Simulation summary

orthorhombic CuNiCoTi (Pmmm)
functional: SevenNet-0 (machine-learned potential)
Hill shear modulus: 49.86 GPa
Young's modulus E in the Hill approximation: 135.6 GPa
ν_H: 0.360
longitudinal sound speed in the polycrystalline material: 5.352 km s⁻¹
polycrystalline transverse sound velocity: 2.505 km s⁻¹
elastic-constant Debye temperature T_D: 367.1 K

WAl4 (I4/m)
functional: PET-MAD-S 1.6 (machine-learned potential)
remark: doubtful: the cell is unstable against strain in DFT
Hill shear modulus: 86.29 GPa
Young's modulus E in the Hill approximation: 211.6 GPa
c11: 226.3 GPa
c12: 69.92 GPa
c13: 79.32 GPa
c33: 251.9 GPa

rhombohedral BiInCd2O6 (R3)
functional: SevenNet-0 (machine-learned potential)
Hill shear modulus: 45.38 GPa
Young's modulus E in the Hill approximation: 121.4 GPa
c11: 210.3 GPa
c12: 117.4 GPa
c13: 87.17 GPa
c33: 149.0 GPa

orthorhombic Al2Mn3Si (Cmmm)
functional: HSE06
remark: doubtful
Hill shear modulus: 59.99 GPa
Young's modulus E in the Hill approximation: 142.8 GPa
ν_H: 0.190
longitudinal sound speed in the polycrystalline material: 5.799 km s⁻¹
polycrystalline transverse sound velocity: 3.587 km s⁻¹
elastic-constant Debye temperature T_D: 481.3 K

tetragonal Hg4ZnSe2Te3 (I-4m2), at the lattice parameters of CdHg4Se2Te3
functional: PBEsol
Hill shear modulus: 16.03 GPa
Young's modulus E in the Hill approximation: 42.19 GPa
c11: 64.50 GPa
c12: 18.73 GPa
c13: 31.83 GPa
c33: 50.01 GPa

trigonal Lu3C2 (P-3m1), at the lattice parameters of Sc3C2
functional: PET-MAD-S 1.6 (machine-learned potential)
remark: doubtful: it relaxed to a cell whose proportions differ from the given one's by over 8%
Hill shear modulus: 59.43 GPa
Young's modulus E in the Hill approximation: 153.6 GPa
c11: 249.7 GPa
c12: 99.80 GPa
c13: 90.75 GPa
c33: 124.2 GPa

CdBe2ZnS4 (P3m1)
functional: SevenNet-l3i5 (machine-learned potential)
Hill shear modulus: 29.99 GPa
Young's modulus E in the Hill approximation: 79.39 GPa
c11: 106.7 GPa
c12: 50.44 GPa
c13: 50.53 GPa
c33: 171.9 GPa

Mo2Ir3Ni3 (P-6m2)
functional: PET-OMat-S (machine-learned potential)
Hill shear modulus: 126.5 GPa
Young's modulus E in the Hill approximation: 329.2 GPa
c11: 461.2 GPa
c12: 186.2 GPa
c13: 178.4 GPa
c33: 479.8 GPa

La5As4P (R-3m)
functional: SevenNet-l3i5 (machine-learned potential)
Hill shear modulus: 33.09 GPa
Young's modulus E in the Hill approximation: 85.13 GPa
c11: 107.9 GPa
c12: 40.10 GPa
c13: 51.18 GPa
c33: 97.29 GPa

tetragonal PtRhLaSi2 (P4/nmm)
functional: SevenNet-l3i5 (machine-learned potential)
Hill shear modulus: 43.39 GPa
Young's modulus E in the Hill approximation: 118.0 GPa
c11: 194.2 GPa
c12: 106.8 GPa
c13: 116.9 GPa
c33: 188.1 GPa

tetragonal Ta2CaO6 (P4/mmm)
functional: MACE-MPA-0 (machine-learned potential)
Hill shear modulus: 86.15 GPa
Young's modulus E in the Hill approximation: 225.3 GPa
c11: 385.8 GPa
c12: 69.12 GPa
c13: 108.8 GPa
c33: 418.6 GPa

tetragonal Fe5ZrSc4 (P4/mmm), P = 6 GPa
functional: PET-OMat-S (machine-learned potential)
Hill shear modulus: 50.30 GPa
Young's modulus E in the Hill approximation: 136.4 GPa
c11: 241.1 GPa
c12: 113.8 GPa
c13: 116.1 GPa
c33: 242.4 GPa

RhSeBr (P3m1), on the lattice of RhTeBr
functional: r2SCAN+rVV10
Hill shear modulus: 13.26 GPa
Young's modulus E in the Hill approximation: 30.15 GPa
c11: 88.58 GPa
c12: 15.21 GPa
c13: 0.84 GPa

tetragonal Ti5Co4W (P4/mmm)
functional: SevenNet-0 (machine-learned potential)
Hill shear modulus: 18.01 GPa
Young's modulus E in the Hill approximation: 52.25 GPa
c11: 218.2 GPa
c12: 156.7 GPa
c13: 162.7 GPa
c33: 199.5 GPa

rhombohedral Gd4Rb3CsS8 (R-3m), at the lattice parameters of CsRb3Gd4Se8
functional: HSE12
Hill shear modulus: 19.28 GPa
Young's modulus E in the Hill approximation: 46.15 GPa
c11: 63.91 GPa
c12: 13.17 GPa
c13: 6.35 GPa
c33: 51.30 GPa

monoclinic SrBaGe2Se4 (P2/m), at the lattice parameters of BaSrSn2Se4
functional: r2SCAN
Hill shear modulus: 24.01 GPa
Young's modulus E in the Hill approximation: 57.82 GPa
ν_H: 0.204
longitudinal sound speed in the polycrystalline material: 3.744 km s⁻¹
polycrystalline transverse sound velocity: 2.282 km s⁻¹

tetragonal CoFe2LuC (P4/mmm)
functional: SevenNet-l3i5 (machine-learned potential)
remark: doubtful: the cell is unstable against strain in DFT
Hill shear modulus: 67.37 GPa
Young's modulus E in the Hill approximation: 182.8 GPa
c11: 355.2 GPa
c12: 126.8 GPa
c13: 145.3 GPa
c33: 366.6 GPa

tetragonal Ti8Ge (I4/mmm)
functional: PET-MAD-S 1.6 (machine-learned potential)
Hill shear modulus: 44.20 GPa
Young's modulus E in the Hill approximation: 115.4 GPa
c11: 168.8 GPa
c12: 59.74 GPa
c13: 76.89 GPa
c33: 129.2 GPa

hexagonal CuCsSe (P6_3/mmc)
functional: BEEF-vdW
Hill shear modulus: 18.52 GPa
Young's modulus E in the Hill approximation: 45.73 GPa
c11: 66.75 GPa
c12: 21.31 GPa
c13: 10.22 GPa

hexagonal In4Pt6CaSr (P6/mmm)
functional: HSE06
Hill shear modulus: 58.62 GPa
Young's modulus E in the Hill approximation: 151.1 GPa
c11: 181.0 GPa
c12: 63.25 GPa
c13: 86.73 GPa
c33: 266.9 GPa

trigonal AlIn5P3Sb3 (P3m1)
functional: SevenNet-0 (machine-learned potential)
Hill shear modulus: 13.73 GPa
Young's modulus E in the Hill approximation: 37.13 GPa
c11: 61.93 GPa
c12: 31.72 GPa
c13: 30.52 GPa
c33: 68.68 GPa

cubic Al12Cr (Im-3)
functional: SevenNet-l3i5 (machine-learned potential)
Hill shear modulus: 31.20 GPa
Young's modulus E in the Hill approximation: 84.17 GPa
c11: 130.4 GPa
c12: 73.96 GPa
c44: 33.38 GPa
ν_H: 0.349

trigonal Ag7Si2 (P-3m1)
functional: PET-OMat-S (machine-learned potential)
Hill shear modulus: 10.69 GPa
Young's modulus E in the Hill approximation: 30.80 GPa
c11: 118.3 GPa
c12: 86.44 GPa
c13: 58.78 GPa
c33: 138.2 GPa

hexagonal PtBa (P6_3/mmc)
functional: HSE06
Hill shear modulus: 19.17 GPa
Young's modulus E in the Hill approximation: 51.18 GPa
c11: 72.12 GPa
c12: 39.13 GPa
c13: 33.92 GPa
c33: 113.0 GPa